Simulation summary

Ni3Zn (I4/mmm) by r²SCAN => incompressibility 192 GPa
Ca5MgO6 (C2/m) by r²SCAN => incompressibility 122 GPa
Nb5Se4 (I4/m) by r²SCAN+rVV10 => incompressibility 128 GPa
KAuCd2 (R3m) by r²SCAN => incompressibility 24 GPa
Ba2Mg5Pb3 (Ibam) by r²SCAN => incompressibility 34 GPa
AuInSe2 (I-42m) by r²SCAN+rVV10 => incompressibility 27 GPa
YPdPb (P-62m) by r²SCAN => incompressibility 92 GPa
MgPtIn (F-43m) by r²SCAN+rVV10 => incompressibility 96 GPa
Ni4Ru3 (I4/mmm) by r²SCAN => incompressibility 248 GPa
LaNi4(AsO3)(AsO5)(AsO4) (P1) by r²SCAN+U+rVV10 => incompressibility 86 GPa
Ce2Mo2C3 (C2/m) by r²SCAN => incompressibility 146 GPa
Mn3O5(OH) (Cm) by r²SCAN => incompressibility 152 GPa